Relaxed structures from a DFT study of these cases:
- S on Si's site with added H near the interface of Si4O5N2 on Si(001)
- S on Si's site near the interface of Si4O5N2 on Si(001)

They can include metastable forms and reference structures, such as a clean host or a free molecule. Learned potentials proposed many of the starting structures, and made any amorphous part.

A periodic cell (H7N22O54SSi153, charge +2, net moment 1 μB), relaxed in r2SCAN:
237
Lattice="11.5491 0 0 0 11.5491 0 -0.5436 -0.5228 28.8671" pbc="T T T"
O 10.912 7.293 0.17
O 3.308 11.332 0.345
O 0.396 11.351 0.315
Si 10.299 11.42 0.493
Si 2.195 3.553 0.644
Si 9.295 3.847 0.563
O 5.154 6.022 0.598
Si 4.953 11.261 0.619
Si 4.577 7.534 0.65
Si 5.198 3.279 0.815
Si 9.464 7.447 0.999
Si 2.274 7.585 1.004
Si 1.845 11.353 1.123
Si 9.558 1.793 1.81
O 5.553 8.074 1.844
Si 5.473 5.232 2.037
Si 1.791 5.525 2.021
Si 9.545 9.579 1.956
Si 5.493 1.463 2.143
Si 1.834 1.833 2.242
Si 9.376 5.517 2.228
Si 5.536 9.662 2.292
Si 1.815 9.412 2.378
Si 7.59 1.722 3.264
Si 11.347 1.862 3.407
Si 7.391 5.603 3.416
Si 11.4 5.558 3.419
Si 7.618 9.656 3.39
Si 3.644 5.554 3.499
Si 11.331 9.462 3.503
Si 3.698 1.724 3.627
Si 3.682 9.566 3.736
Si 7.499 3.652 4.735
Si 7.497 7.611 4.698
Si 7.584 -0.065 4.818
Si 11.357 7.5 4.801
Si 11.362 11.449 4.779
Si 3.697 3.686 4.915
Si 11.378 3.708 4.859
Si 3.699 7.508 4.867
Si 3.643 11.445 5.051
Si 9.407 7.536 6.124
Si 1.663 -0.109 6.246
Si 9.477 -0.103 6.19
Si 1.744 3.685 6.233
Si 5.645 3.673 6.208
Si 9.419 3.705 6.16
Si 1.733 7.537 6.176
Si 5.64 7.558 6.175
Si 5.66 11.429 6.216
Si 5.648 5.628 7.54
Si 9.422 5.638 7.533
Si 1.713 9.477 7.523
Si 5.62 9.483 7.541
Si 9.446 9.479 7.5
Si 1.727 1.783 7.607
Si 5.628 1.77 7.585
Si 9.46 1.794 7.565
Si 1.747 5.633 7.57
Si 3.683 1.76 8.91
Si 7.54 1.768 8.929
Si 3.701 5.638 8.905
Si 7.532 5.637 8.936
Si 11.357 5.637 8.92
Si 3.65 9.499 8.856
Si 7.539 9.491 8.901
Si 11.359 9.488 8.893
Si 11.369 1.784 8.954
Si 3.688 3.683 10.249
Si 3.683 7.604 10.237
Si -0.181 -0.165 10.304
Si 3.685 -0.165 10.263
Si 7.533 -0.152 10.297
Si -0.179 3.702 10.287
Si 7.525 3.689 10.258
Si -0.181 7.598 10.268
Si 7.529 7.586 10.268
Si 1.771 3.666 11.617
Si 5.603 3.694 11.612
Si 9.433 3.651 11.609
Si 1.771 7.535 11.635
Si 9.452 7.607 11.623
Si 5.583 7.695 11.617
Si 5.579 -0.167 11.65
Si 1.788 -0.134 11.662
Si 9.449 -0.145 11.676
Si 9.477 5.617 12.838
Si 5.554 5.709 12.82
Si 1.722 1.772 13.05
Si 5.58 1.76 12.987
Si 9.43 1.77 13.048
Si 1.738 5.58 12.963
Si 1.625 9.472 12.984
Si 5.574 9.548 13.114
Si 9.405 9.499 13.053
Si 7.514 5.783 14.041
Si -0.225 5.431 14.254
Si 3.703 5.644 14.263
Si -0.203 1.714 14.434
Si 7.47 1.73 14.387
Si 3.674 1.811 14.379
Si -0.229 9.418 14.421
Si 7.512 9.639 14.504
S 3.293 9.451 14.867
Si 7.323 3.87 15.284
Si -0.135 7.352 15.535
Si 7.546 7.564 15.576
Si 3.597 3.796 15.75
H 2.135 9.422 15.677
Si -0.211 -0.222 15.808
Si -0.288 3.606 15.838
Si 3.694 0.006 15.897
Si 3.732 7.287 15.979
Si 7.623 -0.018 16.056
Si 9.049 3.86 16.764
Si 5.609 4.434 16.802
Si 9.48 7.081 16.8
Si 1.63 6.843 16.985
Si 5.845 6.797 16.971
Si 1.685 0.192 17.079
H 1.679 1.691 17.058
Si 1.677 4.333 17.082
Si 5.609 -0.068 17.34
N 9.28 5.426 17.425
Si 9.669 -0.041 17.502
O 8.288 2.752 17.78
O 5.344 10.08 18.202
O 6.019 3.935 18.34
O 1.343 7.843 18.253
N 5.642 1.325 18.433
N 9.768 7.628 18.429
O 10.241 1.117 18.541
O 6.313 6.951 18.522
O 9.465 10.223 18.466
Si 6.891 2.587 18.618
O 1.973 3.676 18.556
Si 9.7 5.999 18.969
Si 1.832 -0.065 19.413
Si 9.38 8.93 19.442
O 11.139 5.439 19.462
N 3.553 -0.12 19.611
O 3.402 8.65 19.557
Si 4.417 9.92 19.563
Si 1.795 8.364 19.72
Si 4.532 1.303 19.811
Si 7.146 7.048 19.923
N 1.035 1.474 19.98
N 7.793 8.656 20.028
Si 10.854 1.316 20.058
O 7.389 2.309 20.117
Si 1.918 3.023 20.053
N 8.487 5.909 20.141
N 1.179 9.979 20.086
N 3.481 2.509 20.578
O 1.355 7.087 20.696
O 7.551 -0.31 20.802
Si 0.439 5.688 20.837
O 10.366 9.013 20.777
O 5.407 9.692 20.814
O 10.584 -0.021 20.913
O 10.13 2.499 20.899
H 6.129 6.818 20.947
O 1.321 4.282 20.979
Si 7.011 9.738 21.086
Si -0.118 10.187 21.211
Si 7.044 1.173 21.25
N 5.362 1.139 21.354
Si 9.01 5.637 21.756
N 10.745 5.858 22.041
H 2.898 0.513 22.096
Si 3.879 1.602 22.093
O 8.61 4.149 22.241
Si 9.246 2.669 22.279
O 7.994 1.641 22.466
O 8.092 6.702 22.557
O 7.313 9.274 22.617
O 0.524 10.38 22.691
Si 7.225 7.818 23.334
O 5.638 7.432 23.372
O 10.184 2.445 23.561
O 3.949 2.045 23.657
Si 10.961 6.161 23.732
H 1.221 4.689 23.77
O 10.804 7.746 24.077
Si 1.006 10.896 24.184
H 7.07 4.378 24.342
N 0.862 5.461 24.317
O 3.223 8.101 24.343
O 2.518 -0.069 24.375
O 9.64 5.535 24.459
O 0.062 0.566 24.649
Si 4.702 7.518 24.692
Si 3.581 1.037 24.926
Si 10.487 1.677 24.949
N 7.835 7.749 24.931
N 0.875 9.49 25.141
N 7.104 4.954 25.172
Si 8.381 6.084 25.325
Si 10.903 8.759 25.349
O 4.917 0.273 25.429
O 4.593 6.033 25.377
O 9.787 9.921 25.427
O 9.204 0.932 25.6
Si 2.195 8.508 25.552
N 5.377 8.624 25.827
O 10.992 2.803 25.979
Si 1.349 5.555 25.972
Si 7.059 8.834 26.043
N 7.273 10.556 26.029
O 3.026 1.949 26.142
Si 5.727 5.15 26.166
O 1.808 7.083 26.224
Si 8.9 11.023 26.236
O 2.474 4.473 26.405
Si 5.938 -0.076 26.656
O 10.873 7.921 26.728
O 2.956 9.385 26.668
N 5.094 3.675 26.794
Si 3.402 3.288 27.01
N 0.006 5.263 27.02
N 8.866 6.152 26.952
Si 4.453 9.107 27.174
O 6.499 1.302 27.306
Si -0.397 3.625 27.35
O 6.285 6.036 27.421
Si 10.455 6.515 27.43
O 7.452 8.384 27.563
O 9.232 11.021 27.832
Si 6.082 2.757 27.918
Si 7.619 6.796 27.948
N 5.101 10.546 27.887
O 0.719 2.828 28.199
O 4.38 7.9 28.232
O 9.894 3.602 28.334
O 7.428 3.457 28.48
H 1.205 7.313 28.52
N 3.19 2.983 28.733

A periodic cell (H7N22O54SSi153, charge +3), relaxed in r2SCAN:
237
Lattice="11.5491 0 0 0 11.5491 0 -0.5436 -0.5228 28.8671" pbc="T T T"
O 10.91 7.293 0.171
O 0.392 11.349 0.328
O 3.306 11.336 0.36
Si 10.293 11.422 0.487
Si 2.192 3.55 0.635
Si 9.29 3.849 0.557
O 5.151 6.021 0.602
Si 4.578 7.535 0.648
Si 4.954 11.267 0.612
Si 5.196 3.276 0.805
Si 9.46 7.446 0.992
Si 2.272 7.583 0.997
Si 1.841 11.353 1.127
Si 9.552 1.795 1.812
O 5.552 8.077 1.844
Si 5.47 5.23 2.036
Si 1.786 5.523 2.023
Si 9.536 9.577 1.955
Si 5.494 1.467 2.148
Si 9.371 5.518 2.227
Si 1.827 1.839 2.25
Si 5.534 9.661 2.299
Si 1.811 9.403 2.382
Si 7.59 1.722 3.267
Si 11.34 1.863 3.406
Si 7.388 5.601 3.415
Si 11.393 5.556 3.415
Si 7.616 9.657 3.393
Si 3.639 5.547 3.497
Si 11.322 9.467 3.498
Si 3.696 1.722 3.625
Si 3.674 9.565 3.737
Si 7.497 3.652 4.737
Si 7.495 7.609 4.697
Si 7.582 -0.065 4.82
Si 11.357 7.5 4.798
Si 11.358 11.448 4.782
Si 3.693 3.684 4.918
Si 11.373 3.71 4.864
Si 3.698 7.502 4.866
Si 3.642 11.441 5.053
Si 9.403 7.537 6.12
Si 1.658 -0.108 6.246
Si 9.472 -0.101 6.192
Si 1.74 3.684 6.232
Si 5.643 3.671 6.207
Si 9.414 3.705 6.162
Si 1.729 7.537 6.171
Si 5.638 7.557 6.172
Si 5.659 11.429 6.216
Si 5.644 5.626 7.536
Si 9.424 5.641 7.53
Si 1.714 9.476 7.52
Si 5.619 9.481 7.537
Si 9.447 9.478 7.497
Si 1.725 1.782 7.606
Si 5.625 1.77 7.584
Si 9.46 1.793 7.568
Si 1.747 5.633 7.567
Si 3.681 1.764 8.907
Si 7.536 1.773 8.928
Si 3.7 5.636 8.902
Si 7.53 5.636 8.929
Si 11.357 5.637 8.917
Si 3.649 9.499 8.852
Si 7.535 9.491 8.897
Si 11.357 9.488 8.89
Si 11.367 1.785 8.954
Si 3.686 3.684 10.248
Si 3.68 7.603 10.23
Si -0.179 -0.166 10.3
Si 3.682 -0.164 10.255
Si 7.54 -0.153 10.289
Si -0.177 3.703 10.284
Si 7.525 3.692 10.257
Si -0.178 7.597 10.262
Si 7.537 7.584 10.259
Si 5.575 -0.15 11.639
Si 1.771 3.667 11.616
Si 5.603 3.698 11.609
Si 9.434 3.652 11.607
Si 1.772 7.531 11.633
Si 9.453 7.603 11.62
Si 5.582 7.684 11.608
Si 1.787 -0.13 11.659
Si 9.449 -0.143 11.673
Si 9.481 5.616 12.839
Si 5.555 5.708 12.825
Si 1.722 1.773 13.049
Si 5.582 1.768 12.988
Si 9.432 1.771 13.046
Si 1.739 5.579 12.964
Si 1.617 9.473 12.97
Si 9.409 9.497 13.043
Si 5.639 9.553 13.066
Si 7.517 5.783 14.041
Si -0.222 5.429 14.257
Si 3.702 5.642 14.265
Si -0.203 1.711 14.435
Si 7.473 1.733 14.387
Si 3.673 1.812 14.378
Si -0.23 9.416 14.418
Si 7.521 9.641 14.516
S 3.284 9.454 14.888
Si 7.327 3.871 15.285
Si -0.13 7.35 15.535
Si 7.549 7.561 15.577
H 2.134 9.411 15.674
Si -0.207 -0.225 15.806
Si -0.287 3.603 15.84
Si 3.598 3.795 15.752
Si 3.695 0.02 15.909
Si 3.736 7.265 15.999
Si 7.626 -0.011 16.059
Si 9.051 3.86 16.769
Si 5.612 4.433 16.805
Si 9.485 7.082 16.805
Si 1.626 6.838 16.997
Si 5.852 6.797 16.98
Si 1.682 0.2 17.089
H 1.655 1.696 17.055
Si 1.676 4.327 17.089
Si 5.612 -0.066 17.348
N 9.285 5.427 17.425
Si 9.676 -0.042 17.507
O 8.29 2.751 17.78
O 5.345 10.08 18.199
O 6.023 3.935 18.339
O 1.343 7.851 18.252
N 5.645 1.326 18.436
N 9.772 7.629 18.43
O 10.25 1.118 18.538
O 6.32 6.948 18.526
O 9.465 10.221 18.464
Si 6.895 2.588 18.624
O 1.977 3.67 18.557
Si 9.704 5.998 18.973
Si 1.836 -0.063 19.425
Si 9.382 8.93 19.446
O 11.144 5.439 19.461
N 3.557 -0.119 19.61
O 3.404 8.651 19.553
Si 4.42 9.919 19.565
Si 1.797 8.366 19.724
Si 4.535 1.304 19.817
Si 7.149 7.047 19.931
N 1.038 1.474 19.985
N 7.795 8.656 20.029
Si 10.857 1.317 20.061
O 7.392 2.311 20.121
Si 1.921 3.023 20.059
N 8.49 5.907 20.143
N 1.182 9.981 20.091
N 3.485 2.51 20.582
O 1.357 7.088 20.695
O 7.553 -0.309 20.801
Si 0.442 5.689 20.838
O 10.369 9.013 20.777
O 5.41 9.692 20.813
O 10.582 -0.021 20.91
O 10.13 2.501 20.895
O 1.325 4.283 20.979
H 6.128 6.818 20.951
Si 7.013 9.739 21.088
Si -0.119 10.188 21.215
Si 7.047 1.172 21.255
N 5.366 1.139 21.357
Si 9.013 5.635 21.759
N 10.747 5.858 22.041
H 2.901 0.514 22.098
Si 3.882 1.603 22.098
O 8.611 4.148 22.243
Si 9.249 2.668 22.278
O 7.999 1.639 22.469
O 8.094 6.702 22.557
O 7.315 9.275 22.619
O 0.521 10.384 22.694
Si 7.226 7.818 23.333
O 5.638 7.434 23.372
O 10.192 2.442 23.557
O 3.95 2.046 23.661
Si 10.962 6.161 23.732
H 1.227 4.693 23.769
O 10.804 7.745 24.078
Si 1.005 10.897 24.186
H 7.069 4.376 24.341
N 0.863 5.461 24.319
O 3.222 8.103 24.345
O 2.519 -0.073 24.375
O 9.642 5.534 24.46
O 0.065 0.567 24.659
Si 4.7 7.518 24.689
Si 3.579 1.034 24.926
Si 10.487 1.677 24.946
N 7.835 7.747 24.932
N 0.874 9.49 25.143
N 7.104 4.952 25.172
Si 8.381 6.082 25.323
Si 10.902 8.758 25.348
O 4.915 0.272 25.431
O 4.59 6.034 25.376
O 9.786 9.921 25.426
O 9.201 0.933 25.596
Si 2.193 8.509 25.553
N 5.377 8.623 25.827
O 10.985 2.805 25.978
Si 1.349 5.557 25.972
Si 7.059 8.833 26.042
N 7.274 10.554 26.03
O 3.023 1.945 26.145
Si 5.725 5.151 26.161
O 1.808 7.084 26.229
Si 8.9 11.025 26.229
O 2.472 4.473 26.409
Si 5.94 -0.076 26.652
O 10.869 7.923 26.73
O 2.953 9.385 26.673
N 5.091 3.674 26.791
Si 3.4 3.287 27.002
N 0.006 5.264 27.023
N 8.864 6.149 26.951
Si 4.452 9.107 27.171
O 6.502 1.3 27.307
Si -0.401 3.627 27.346
O 6.28 6.034 27.422
Si 10.453 6.516 27.427
O 7.449 8.383 27.564
O 9.235 11.025 27.828
Si 6.082 2.757 27.907
Si 7.615 6.794 27.941
N 5.099 10.547 27.888
O 0.713 2.825 28.198
O 4.382 7.906 28.237
O 9.895 3.603 28.339
O 7.422 3.459 28.481
H 1.197 7.317 28.517
N 3.188 2.98 28.732

A periodic cell (H7N22O54SSi153, charge +1), relaxed in r2SCAN:
237
Lattice="11.5491 0 0 0 11.5491 0 -0.5436 -0.5228 28.8671" pbc="T T T"
O 10.904 7.301 0.167
O 3.294 11.331 0.314
O 0.385 11.354 0.289
Si 10.29 11.421 0.48
Si 2.191 3.549 0.627
Si 9.287 3.846 0.575
O 5.131 6.023 0.583
Si 4.557 7.535 0.644
Si 4.936 11.249 0.611
Si 5.198 3.278 0.814
Si 9.456 7.451 0.998
Si 2.256 7.595 0.998
Si 1.835 11.355 1.106
Si 9.546 1.789 1.802
O 5.529 8.069 1.842
Si 9.535 9.587 1.945
Si 5.454 5.234 2.024
Si 1.775 5.526 1.989
Si 5.476 1.454 2.128
Si 1.821 1.831 2.219
Si 9.353 5.523 2.226
Si 5.515 9.664 2.276
Si 1.803 9.428 2.366
Si 7.571 1.727 3.255
Si 11.336 1.866 3.4
Si 7.365 5.617 3.406
Si 11.389 5.564 3.402
Si 7.599 9.662 3.374
Si 3.624 5.565 3.482
Si 11.32 9.466 3.498
Si 3.682 1.732 3.615
Si 3.67 9.577 3.729
Si 7.479 3.664 4.72
Si 7.478 7.621 4.687
Si 7.565 -0.058 4.808
Si 11.357 3.717 4.842
Si 11.339 7.503 4.786
Si 11.342 11.457 4.773
Si 3.674 3.698 4.896
Si 3.679 7.518 4.851
Si 3.621 -0.089 5.041
Si 9.392 7.537 6.109
Si 1.646 -0.099 6.243
Si 5.639 -0.104 6.21
Si 9.456 -0.096 6.187
Si 1.721 3.698 6.218
Si 5.621 3.695 6.192
Si 9.395 3.725 6.151
Si 1.716 7.542 6.161
Si 5.62 7.569 6.163
Si 5.629 5.645 7.534
Si 9.398 5.655 7.538
Si 1.692 9.48 7.509
Si 5.602 9.494 7.529
Si 9.432 9.473 7.486
Si 1.691 1.803 7.597
Si 5.6 1.798 7.57
Si 9.426 1.817 7.553
Si 1.722 5.644 7.56
Si 3.632 9.507 8.841
Si 3.653 1.794 8.893
Si 7.506 1.812 8.923
Si 11.33 1.808 8.944
Si 3.677 5.647 8.893
Si 7.504 5.658 8.943
Si 11.34 5.653 8.921
Si 7.527 9.49 8.883
Si 11.345 9.483 8.88
Si 3.639 -0.141 10.223
Si 7.529 -0.137 10.244
Si 3.64 7.61 10.229
Si 11.334 -0.158 10.264
Si 3.658 3.707 10.254
Si 7.496 3.726 10.286
Si 11.339 3.722 10.291
Si -0.186 7.607 10.282
Si 7.497 7.604 10.291
Si 1.736 -0.113 11.609
Si 5.572 -0.12 11.555
Si 9.425 -0.113 11.642
Si 1.74 3.696 11.622
Si 5.562 3.737 11.634
Si 9.412 3.696 11.634
Si 9.439 7.623 11.623
Si 5.525 7.654 11.63
Si 1.761 7.556 11.666
Si 5.626 1.752 12.932
Si 5.479 5.718 12.93
Si 9.464 5.662 12.887
Si 1.732 1.775 13.014
Si 9.471 1.788 13.037
Si 1.736 5.591 13.001
Si 1.725 9.535 12.986
Si 9.357 9.536 13.015
Si 5.586 9.599 13.025
Si 7.482 5.786 14.077
Si 3.725 1.661 14.273
Si 7.512 1.689 14.341
Si -0.215 5.519 14.3
Si -0.248 9.516 14.346
S 3.682 9.545 14.335
Si -0.158 1.79 14.445
Si 3.628 5.52 14.397
Si 7.467 9.593 14.54
Si 7.455 3.811 15.245
Si 11.228 7.498 15.503
Si 3.787 3.521 15.639
Si 3.727 -0.143 15.726
Si 7.296 7.518 15.662
Si -0.202 -0.165 15.788
Si -0.128 3.703 15.869
Si 7.626 -0.038 16.035
H 1.955 9.348 16.461
Si 3.248 6.44 16.561
Si 5.736 4.293 16.739
Si 9.159 3.846 16.756
Si 9.316 7.105 16.806
Si 1.538 7.958 16.812
Si 1.754 0.103 17.007
H 1.891 1.604 17.007
Si 2.056 4.237 17.004
Si 5.599 6.604 17.079
Si 5.6 -0.123 17.279
N 9.264 5.429 17.412
Si 9.68 -0.044 17.48
O 8.368 2.71 17.732
O 5.325 10.032 18.152
O 6.087 3.832 18.309
N 5.679 1.256 18.392
N 9.708 7.63 18.418
O 1.071 8.001 18.374
O 10.269 1.105 18.521
O 2.119 3.658 18.534
O 9.436 10.228 18.452
Si 6.968 2.495 18.564
O 6.268 6.804 18.562
Si 9.711 6.001 18.951
Si 1.848 -0.06 19.389
O 11.156 5.465 19.443
Si 9.347 8.935 19.432
O 3.34 8.656 19.498
Si 4.397 9.897 19.51
N 3.571 -0.124 19.572
Si 4.572 1.28 19.777
Si 1.737 8.417 19.778
N 1.063 1.489 19.929
Si 7.139 6.981 19.923
Si 10.882 1.345 20.028
Si 1.976 3.023 20.023
N 7.763 8.607 20.008
O 7.479 2.199 20.054
N 8.508 5.875 20.138
N 1.198 10.045 20.18
N 3.521 2.481 20.573
O 1.359 7.103 20.73
Si 0.456 5.689 20.818
O 10.347 9.061 20.758
O 5.374 9.652 20.772
O 7.562 11.163 20.8
O 10.573 0.037 20.914
O 10.176 2.54 20.872
O 1.354 4.287 20.929
H 6.156 6.771 20.985
Si 6.975 9.679 21.066
Si 7.092 1.113 21.218
Si -0.151 10.239 21.232
N 5.411 1.12 21.319
Si 9.027 5.607 21.75
N 10.762 5.832 22.035
H 2.966 0.454 22.074
Si 3.924 1.564 22.068
O 8.622 4.121 22.245
Si 9.282 2.65 22.254
O 8.047 1.599 22.424
O 8.108 6.668 22.559
O 7.272 9.225 22.6
O 0.432 10.419 22.737
Si 7.217 7.773 23.325
O 5.633 7.377 23.373
O 10.217 2.41 23.539
O 3.974 2.017 23.631
Si 10.969 6.145 23.726
H 1.246 4.69 23.768
O 10.811 7.733 24.066
Si 0.987 10.907 24.211
H 7.077 4.359 24.343
N 0.868 5.449 24.32
O 3.221 8.079 24.335
O 2.508 -0.069 24.357
O 9.65 5.522 24.459
O 0.077 0.579 24.736
Si 4.697 7.49 24.691
Si 3.583 1.027 24.908
N 7.834 7.73 24.921
Si 10.472 1.677 24.957
N 0.874 9.48 25.139
N 7.107 4.941 25.169
Si 8.387 6.068 25.323
Si 10.9 8.749 25.337
O 4.91 0.253 25.418
O 4.589 6.01 25.383
O 9.784 9.913 25.411
Si 2.196 8.499 25.544
O 9.178 0.92 25.57
N 5.375 8.604 25.815
O 10.917 2.826 25.988
Si 1.352 5.549 25.977
Si 7.056 8.818 26.029
N 7.266 10.54 26.012
O 3.029 1.952 26.114
Si 5.73 5.133 26.166
O 1.808 7.078 26.223
Si 8.891 11.012 26.221
O 2.478 4.468 26.401
Si 5.931 -0.092 26.648
O 2.962 9.382 26.649
O 10.865 7.915 26.717
N 5.098 3.658 26.788
N 8.868 6.141 26.949
Si 3.404 3.279 27.005
N 0.009 5.264 27.023
Si 4.454 9.095 27.166
O 6.49 1.286 27.295
Si -0.406 3.63 27.361
O 6.288 6.023 27.418
Si 10.454 6.514 27.43
O 7.452 8.373 27.547
O 9.222 11.02 27.814
Si 6.086 2.743 27.916
Si 7.619 6.787 27.944
N 5.099 10.532 27.878
O 0.73 2.817 28.164
O 4.373 7.886 28.217
O 7.448 3.435 28.447
O 9.921 3.629 28.388
H 1.193 7.335 28.514
N 3.192 2.972 28.72

A periodic cell (H7N22O54SSi153, net moment 1 μB), relaxed in r2SCAN:
237
Lattice="11.5491 0 0 0 11.5491 0 -0.5436 -0.5228 28.8671" pbc="T T T"
O 10.901 7.296 0.166
O 3.285 11.329 0.311
O 0.379 11.354 0.29
Si 10.284 11.422 0.483
Si 9.283 3.846 0.561
O 5.128 6.022 0.579
Si 4.551 7.533 0.642
Si 4.928 11.248 0.615
Si 2.188 3.559 0.657
Si 5.193 3.28 0.825
Si 9.45 7.452 0.994
Si 2.25 7.592 1.003
Si 1.828 11.355 1.111
Si 9.533 1.787 1.79
O 5.523 8.068 1.837
Si 9.524 9.586 1.941
Si 5.451 5.239 2.026
Si 1.766 5.53 2.011
Si 5.462 1.45 2.128
Si 1.811 1.829 2.23
Si 9.346 5.522 2.212
Si 5.504 9.661 2.279
Si 1.791 9.426 2.369
Si 7.559 1.718 3.244
Si 11.312 1.861 3.395
Si 7.362 5.615 3.399
Si 11.364 5.566 3.406
Si 7.589 9.656 3.372
Si 3.623 5.562 3.49
Si 11.304 9.46 3.497
Si 3.672 1.725 3.622
Si 3.659 9.568 3.732
Si 7.461 3.653 4.698
Si 7.464 7.615 4.687
Si 7.548 -0.064 4.801
Si 11.309 3.713 4.833
Si 11.31 7.501 4.793
Si 11.315 11.452 4.769
Si 3.666 3.69 4.901
Si 3.664 7.512 4.86
Si 3.606 11.45 5.043
Si 9.363 7.535 6.125
Si 1.62 -0.107 6.23
Si 9.43 -0.102 6.187
Si 1.681 3.694 6.178
Si 5.627 3.678 6.186
Si 9.346 3.71 6.155
Si 1.69 7.534 6.159
Si 5.608 7.557 6.167
Si 5.626 11.43 6.207
Si 1.681 5.618 7.534
Si 5.628 5.624 7.53
Si 9.348 5.641 7.541
Si 1.652 9.476 7.502
Si 5.576 9.482 7.532
Si 9.388 9.478 7.5
Si 1.648 1.812 7.555
Si 5.603 1.781 7.566
Si 9.381 1.801 7.564
Si 3.618 1.824 8.813
Si 3.651 5.597 8.835
Si 3.594 9.501 8.824
Si 11.302 1.804 8.922
Si 11.296 5.625 8.896
Si 7.482 9.485 8.912
Si 11.303 9.487 8.877
Si 7.477 1.749 8.976
Si 7.474 5.665 8.99
Si 3.566 -0.079 10.128
Si 3.578 7.542 10.139
Si 3.66 3.685 10.236
Si 11.283 7.578 10.231
Si 11.284 -0.137 10.254
Si 7.493 3.693 10.288
Si 11.341 3.703 10.284
Si 7.434 7.633 10.356
Si 7.443 11.349 10.356
Si 1.684 7.52 11.541
Si 1.7 -0.127 11.552
Si 5.387 -0.135 11.582
Si 9.417 3.644 11.627
Si 1.752 3.662 11.617
Si 5.569 3.694 11.633
Si 5.393 7.662 11.618
Si 9.416 -0.177 11.691
Si 9.419 7.618 11.66
Si 2.034 9.47 12.816
Si 4.519 9.569 12.801
Si 1.726 5.596 12.942
Si 9.461 5.612 12.861
Si 5.482 5.706 12.878
Si 1.747 1.739 13.021
Si 5.562 1.745 13.004
Si 9.45 1.743 13.053
Si 9.61 9.494 13.117
Si 7.486 5.792 14.05
Si -0.218 5.41 14.259
Si 3.64 5.701 14.336
Si -0.158 1.656 14.424
Si 7.498 1.714 14.387
Si 3.683 1.854 14.406
Si 0.129 9.382 14.357
Si 7.847 9.69 14.715
S 5.197 9.988 14.817
Si 7.329 3.858 15.295
Si -0.055 7.335 15.536
Si 7.543 7.556 15.614
H 3.271 8.676 15.709
Si 3.983 0.002 15.819
Si -0.27 3.545 15.824
Si 3.592 3.82 15.761
Si -0.048 11.257 15.794
Si 7.791 0.054 16.15
Si 3.644 7.295 16.102
Si 9.084 3.849 16.758
Si 5.635 4.438 16.819
Si 9.521 7.073 16.763
Si 1.913 0.013 17.008
H 2.047 1.515 17.006
Si 5.796 6.793 16.99
Si 1.657 4.267 17.104
Si 1.613 6.706 17.064
Si 5.729 0.018 17.402
N 9.358 5.414 17.41
Si 9.814 -0.042 17.486
O 8.342 2.788 17.84
O 5.441 10.139 18.231
O 1.341 7.763 18.308
O 6.063 3.969 18.375
N 9.805 7.627 18.402
O 10.353 1.129 18.531
N 5.731 1.368 18.531
O 6.321 6.96 18.538
O 9.569 10.242 18.48
O 2.003 3.594 18.566
Si 6.95 2.642 18.683
Si 9.753 6.003 18.947
Si 1.915 -0.1 19.381
Si 9.445 8.93 19.418
O -0.364 5.451 19.477
O 3.457 8.657 19.525
Si 4.484 9.925 19.554
N 3.627 -0.117 19.651
Si 1.853 8.336 19.724
Si 4.596 1.309 19.861
Si 7.193 7.064 19.9
N 1.113 1.424 19.984
N 7.854 8.67 20.009
Si 10.935 1.293 20.053
Si 1.966 2.987 20.068
N 8.534 5.919 20.126
N 1.246 9.957 20.09
O 7.449 2.366 20.19
N 3.53 2.508 20.624
O 1.431 7.068 20.743
O 7.588 -0.297 20.811
Si 0.491 5.68 20.845
O 10.428 8.99 20.765
O 5.458 9.672 20.819
O 10.633 -0.041 20.905
O 10.215 2.477 20.904
O 1.356 4.258 20.985
H 6.206 6.848 20.958
Si 7.064 9.74 21.071
Si -0.061 10.168 21.194
Si 7.098 1.187 21.28
N 5.419 1.153 21.417
Si 9.05 5.631 21.734
N 10.782 5.852 22.043
H 2.963 0.494 22.129
Si 3.92 1.601 22.128
O 8.667 4.136 22.218
Si 9.313 2.66 22.266
O 8.076 1.621 22.491
O 8.123 6.673 22.565
O 7.362 9.258 22.603
O 0.559 10.37 22.688
Si 7.251 7.803 23.314
O 5.657 7.43 23.36
O 10.244 2.461 23.563
O 3.95 2.06 23.691
Si 10.974 6.151 23.731
H 1.245 4.692 23.769
O 10.811 7.737 24.075
Si 1.019 10.886 24.181
H 7.082 4.367 24.335
N 0.873 5.453 24.323
O 3.232 8.084 24.332
O 2.525 -0.072 24.39
O 9.658 5.524 24.467
O 0.07 0.55 24.654
Si 4.716 7.508 24.678
Si 3.582 1.037 24.945
Si 10.504 1.672 24.946
N 7.845 7.739 24.921
N 0.883 9.478 25.137
N 7.114 4.941 25.166
Si 8.39 6.075 25.319
Si 10.908 8.752 25.345
O 4.92 0.27 25.433
O 4.605 6.019 25.356
O 9.792 9.915 25.419
Si 2.204 8.497 25.543
O 9.207 0.926 25.572
N 5.383 8.613 25.816
O 10.994 2.788 25.992
Si 1.353 5.548 25.978
Si 7.065 8.828 26.027
N 7.274 10.551 26.014
O 3.023 1.939 26.165
Si 5.732 5.137 26.158
O 1.817 7.076 26.223
Si 8.901 11.021 26.221
O 2.479 4.468 26.404
O 2.968 9.381 26.647
Si 5.938 -0.086 26.66
O 10.875 7.915 26.723
N 5.093 3.666 26.79
N 8.867 6.148 26.946
Si 3.399 3.285 27.026
N 0.006 5.259 27.02
Si 4.46 9.096 27.167
O 6.496 1.293 27.31
Si -0.397 3.62 27.359
O 6.287 6.032 27.406
Si 10.454 6.511 27.43
O 7.455 8.38 27.546
O 9.224 11.026 27.814
Si 6.076 2.75 27.924
Si 7.618 6.793 27.94
N 5.101 10.532 27.883
O 0.723 2.827 28.199
O 4.371 7.882 28.212
O 9.893 3.605 28.338
O 7.429 3.456 28.454
H 1.187 7.321 28.517
N 3.185 2.99 28.739
